We ran PBEsol on HSE06 geometries on the (Li_i–N_O) defect complex in monoclinic hafnium(IV) oxide (No. 14) (charge +1, spin 1/2, on the O site with 3 Hf at a mean 2.08 Å, about C1 symmetry, nucleus: Hf with 6 O at 2.07 to 2.23 Å, 1 N at 2.15 Å and 1 Li at 2.46 Å, 2.15 Å from the atom with the most spin) (remark: this charge is never the stable one; the isotropic part lacks core polarization) and found that its isotropic component of the ¹⁷⁷Hf hyperfine tensor is -14.2 MHz and its dipolar ¹⁷⁷Hf hyperfine coupling constant T (A∥ = a_iso + 2T) is -0.67 MHz.

We ran PBEsol on HSE06 geometries on the (F_O–Al_Zr) defect complex in hafnium zirconate (HfZrO4) (No. 7) (polar orthorhombic phase, Hf and Zr in alternate (001) planes, charge +1, spin 1/2, on the O site with 2 Hf and 1 Zr at a mean 2.11 Å, about C1 symmetry, nucleus: Hf with 7 O at 2.05 to 2.29 Å, 3.64 Å from the atom with the most spin) (remark: a lower, rearranged state exists; the isotropic part lacks core polarization) and found that its isotropic component of the ¹⁷⁷Hf hyperfine tensor is -4.74 MHz and its dipolar ¹⁷⁷Hf hyperfine coupling constant T (A∥ = a_iso + 2T) is 0.37 MHz.

We ran DD-PBE0 on HSE06 geometries on La on Hf's site next to P on Si's site in HfSiO4 (I41/amd) (charge -1, spin 1/2, about C1 symmetry, nucleus: Hf with 8 O at 2.11 to 2.27 Å, 3.68 Å from the atom with the most spin) (remark: this charge is never the stable one; the isotropic part lacks core polarization) and found that its isotropic component of the ¹⁷⁷Hf hyperfine tensor is 6.63 MHz and its dipolar ¹⁷⁷Hf hyperfine coupling constant T (A∥ = a_iso + 2T) is 0.51 MHz.